{"compound": "PbSiO3", "space_group": "Pmmn", "system": "on the lattice of PbCO3", "method": "LMBJ", "effective mass of electrons [m_e]": 0.85}
{"compound": "Sr2AlGaSn2H2", "space_group": "P3m1, no. 156", "method": "DFT (r2SCAN)", "effective mass of electrons [m_e]": 0.26}
{"compound": "ferroelectric LiTaO3", "space_group": "R3c", "system": "+2% uniaxial strain along [1-100], other dimensions held", "method": "DFT (r2SCAN)", "effective mass of electrons [m_e]": 0.94}
{"compound": "CaSnC2O6", "space_group": "R-3, no. 148", "method": "DFT (PBEsol)", "effective mass of electrons [m_e]": 1.13}
{"compound": "Hg2Mg5S4Se3", "space_group": "R3m, no. 160", "method": "DFT (PBEsol)", "effective mass of electrons [m_e]": 0.11}
{"compound": "CH3BCl5NSi", "space_group": "P21/m", "method": "r²SCAN+D3(BJ)", "remark": "doubtful", "effective mass of electrons [m_e]": 2.95}
{"compound": "KNaBeGeBr6", "space_group": "R3, no. 146", "method": "DFT (PBEsol)", "remark": "doubtful", "effective mass of electrons [m_e]": 0.87}
{"compound": "Na2LiSbTe4", "space_group": "I-4, no. 82", "method": "TASK", "remark": "doubtful", "effective mass of electrons [m_e]": 0.63}
{"compound": "barium cadmium sulfide (Ba2CdS3)", "space_group": "Pnma, no. 62", "method": "r²SCAN+rVV10", "effective mass of electrons [m_e]": 0.66}
{"compound": "CuScSe2", "space_group": "P3m1", "method": "DFT (PBEsol)", "effective mass of electrons [m_e]": 0.64}
{"compound": "zirconium titanium platinum silicide (ZrTi2Pt3Si3)", "space_group": "P3m1, no. 156", "system": "(0001) in-plane biaxial strain of +1%", "method": "HLE16", "effective mass of electrons [m_e]": 0.47}
{"compound": "CBrAs", "space_group": "R3m, no. 160", "system": "(0001) in-plane biaxial strain of -1.5%", "method": "r²SCAN+D3(BJ)", "remark": "doubtful", "effective mass of electrons [m_e]": 1.83}
{"compound": "ordered Sc0.5In0.5N", "space_group": "P3m1, no. 156", "method": "DFT (r2SCAN)", "effective mass of electrons [m_e]": 0.22}
{"compound": "AgBC4As4", "space_group": "P-43m, no. 215", "method": "DFT (PBEsol)", "effective mass of electrons [m_e]": 1.64}
{"compound": "cesium aluminum sulfide (CsAlS2)", "space_group": "C2/c, no. 15", "method": "SCAN", "effective mass of electrons [m_e]": 0.33}
{"compound": "NaO2Cl", "space_group": "C2/c, no. 15", "method": "DFT (r2SCAN)", "effective mass of electrons [m_e]": 0.94}
{"compound": "W3Se3S2Te", "space_group": "Cm", "method": "vdW-DF3-opt1", "effective mass of electrons [m_e]": 0.59}
{"compound": "C18H16Cl2N4Pd", "space_group": "P-1, no. 2", "system": "at 0.5 GPa", "method": "HSE06+D3", "remark": "doubtful", "effective mass of electrons [m_e]": 8.55}
{"compound": "CsSbF4 (cesium tetrafluoroantimonate(III))", "space_group": "C2, no. 5", "system": "at the lattice parameters of CsAsF4", "method": "hybrid DFT (HSE06)", "effective mass of electrons [m_e]": 1.14}
{"compound": "Cd3Zn2Se3Te2", "space_group": "Cm", "system": "-2.25% uniaxial strain along [100], other dimensions held", "method": "DFT (r2SCAN)", "effective mass of electrons [m_e]": 0.10}
{"compound": "Hf2TiSiO8", "space_group": "P2/m, no. 10", "method": "MS-B86bl", "remark": "doubtful", "effective mass of electrons [m_e]": 1.29}
{"compound": "YAgSSe", "space_group": "P21", "system": "at 6 GPa", "method": "DFT (PBEsol)", "effective mass of electrons [m_e]": 0.50}
{"compound": "3R-molybdenum disulfide", "space_group": "R3m, no. 160", "method": "r²SCAN+rVV10", "effective mass of electrons [m_e]": 0.62, "experiment": "MoS2 (P63/mmc): electron mass = 0.85 m_e (approximate, electron-doped surface layer, density of order 1e13 cm-2, ARPES)"}
{"compound": "β-acetonitrile (C2H3N)", "space_group": "Cmc21", "system": "at 1 GPa", "method": "rVV10", "effective mass of electrons [m_e]": 1.10}
{"compound": "Ruddlesden-Popper Sr2SnO4", "space_group": "I4/mmm", "system": "at 3 GPa", "method": "DFT (r2SCAN)", "effective mass of electrons [m_e]": 0.37}
{"compound": "C7H5Br2NO2", "space_group": "P-1, no. 2", "method": "HSE06+D3(BJ)", "remark": "doubtful", "effective mass of electrons [m_e]": 5.02}
{"compound": "defect chalcopyrite cadmium aluminum selenide", "space_group": "I-4, no. 82", "method": "DFT (LDA)", "effective mass of electrons [m_e]": 0.18}
{"compound": "antifluorite dimagnesium carbide", "system": "(001) biaxial strain, ε_∥ = -2.25%, ε_⊥ = 0", "method": "hybrid DFT (HSE06)", "effective mass of electrons [m_e]": 0.26}
{"compound": "C10H6S2", "space_group": "P-1", "system": "at 0.5 GPa", "method": "DFT (r2SCAN)", "effective mass of electrons [m_e]": 1.54}
{"compound": "In2Al4As5P", "space_group": "P3m1", "method": "r²SCAN+D3(BJ)", "effective mass of electrons [m_e]": 0.40}
{"compound": "LiFeBr2I2", "space_group": "C2, no. 5", "system": "(001) biaxial strain, ε_∥ = +1.5%, ε_⊥ = 0", "method": "hybrid DFT (HSE06)", "effective mass of electrons [m_e]": 7.74}
{"compound": "C30H36Br2N2S4", "space_group": "P-1", "method": "DFT (LDA)", "effective mass of electrons [m_e]": 1.89}